DFT results

Crystal & Case & Functional & Remark & E_seg relative to a substitutional site in bulk Al (negative if bound) [eV] \\
\hline
Ni segregated at the Σ5 (210)[001] symmetric tilt grain boundary in fcc Al & replacing Al at the most open boundary site, coverage of one solute atom per 0.89 nm² & r2SCAN meta-GGA & this method missed its lab check; may depend on the cell's size & 0.60 \\